* gaseous PtOCl, name: chlorooxoplatinum: ωB97X-D3(BJ) (remark: a ground state's spin is unsure) harmonic wavenumber (mode 1 of 3 in ascending order) 101 cm-1, harmonic wavenumber (mode 2 of 3 in ascending order) 412 cm-1, harmonic wavenumber (mode 3 of 3 in ascending order) 900 cm-1
* diamond (C), Zn diffusing interstitially, path: the lowest for long-range travel, charge +2: PBEsol (remark: the same calculation in r2SCAN missed its lab check) migration volume (positive if pressure raises the barrier) 1.3 Å³, slope of the migration barrier with tensile biaxial strain in the (001) plane -64 meV/%, slope of the migration barrier with tensile strain under uniaxial stress along [110] (minimum over orientations) -140 meV/%, slope of the migration barrier with tensile strain under uniaxial stress along [110] (maximum over orientations) 77 meV/%
* bare Cu(100), ordered monolayer of the phosphonic acid C2H7O3P (R-PO(OH)2 → RPO3H* + ½ H2, R = ethyl), 5.26 molecules per nm², 2 per cell: optB88-vdW on rev-vdW-DF2 geometries (remark: not checked against measurements; noisy by about 0.05 eV) work function of the uncoated surface 4.83 eV
* α-Si$_{3}$N$_{4}$, point defect In$_{\mathrm{Si}}$, substitutional on Wyckoff letter c (multiplicity 6), nitrogen coordination number 4, mean neighbour distance 1.74 Å: DD-RSH-CAM (remark: a charge may not be stable; the carriers may be the host's own; this method missed its lab check) transition level above valence band (+1/0) 1.30 eV, transition level below conduction band (+1/0) 5.95 eV
* bilayer of α-In2Se3-type In2S3 (fourfold side up) on α-In2Se3-type In2S3 (fourfold side down) in AbBcA CaBbC stacking, stacking listed bottom to top, anions in uppercase: HSE06 on r²SCAN+rVV10 geometries (remark: not checked against measurements) valence band maximum relative to the vacuum above (at 0.36 of the way from Γ to K) -6.009 eV, share of the valence band maximum on layer 1 from the bottom 50 %, share of the valence band maximum on layer 2 from the bottom 50 %, conduction band minimum relative to the vacuum above (at Γ) -4.059 eV, share of the conduction band minimum on layer 1 from the bottom 50 %, share of the conduction band minimum on layer 2 from the bottom 50 %
* [Y(OH)(H$_{2}$O)$_{7}$]²⁺ = [Y(OH)$_{2}$(H$_{2}$O)$_{5}$]⁺ + H$_{2}$O + H⁺ (aqueous): LC-ωPBE-D3(BJ)/SMD//B3LYP-D4 with no outer waters and a literature proton hydration energy (remark: the same calculation in ωB97M-V/SMD missed its lab check; the method's mean absolute error on like measurements is 4.1 log units) pKa at 25 °C 10.0
* Co (P63/mmc), cleavage through a sheet of Sc on Co sites in the (0001) plane, 4.78 Sc per nm² or 1 per 4 primitive cells of the plane, neutral cell, cut between atomic planes 1.98 Å apart: PBEsol rigid separation energy (at a rigid opening of 2.2 Å) 4.362 J/m², rigid separation energy (rigidly separated, far apart) 4.759 J/m²
* B19 AuCd (Pmma): RPBE + Boltzmann transport (remark: the same calculation in r2SCAN missed its lab check) electron mean free path at 295 K, as ρλ over the phonon-limited resistivity (along a) 9.85 nm, electron mean free path at 295 K, as ρλ over the phonon-limited resistivity (along b) 8.85 nm, electron mean free path at 295 K, as ρλ over the phonon-limited resistivity (along c) 8.94 nm, current-weighted electron mean free path at 295 K (along a) 10.2 nm, current-weighted electron mean free path at 295 K (along b) 9.41 nm, current-weighted electron mean free path at 295 K (along c) 9.28 nm
* LaF3(0001), ligand transfer F* + Hhfac → hfac* + HF, which hands hfac to a top La atom (originally bonded to 9 F), 1.33 nm² cell: HSE06-D3(BJ)//r²SCAN+rVV10 (remark: r2SCAN+rVV10 missed its lab check on barriers; includes a rearrangement after desorption; the barrier may be largely the molecule's release from another site; the saddle may be that of another motion) overall barrier (largest rise from any state to a later one, desorption included) 0.78 eV
* 4H-SiC, point defect N$_{\mathrm{i}}$, total magnetization (μB): 0 for q = +1, 1 for q = 0: r2SCAN mass-weighted displacement ΔQ between the charge states (+1/0) 0.74 amu^½ Å, largest displacement of an atom between the charge states (+1/0) 0.08 Å
* [Cu(C$_{2}$H$_{3}$N$_{3}$)(H$_{2}$O)$_{2}$]+ in water, T-shaped, singlet, ligand bound by 1 ring N, protonated at ring N; ligand, in any protonation state: 1,2,3-triazole: B3LYP-D4/C-PCM with no outer waters O-H bond length of the most positive H 0.972 Å, zero-point energy 287.0 kJ/mol, coordination number of Cu 3
* Al$_{0.75}$Sc$_{0.25}$N (wurtzite), Ga content 16.7% of cation sites, (0001) monodomain film, in-plane biaxial strain +2%, a single quasi-random Al$_{28}$Sc$_{12}$Ga$_{8}$N$_{48}$ configuration: r²SCAN+rVV10 clamped-ion piezoelectric constant e33 -0.47 C/m², internal-strain part of the piezoelectric constant e33 3.07 C/m², clamped-ion elastic constant C33 364 GPa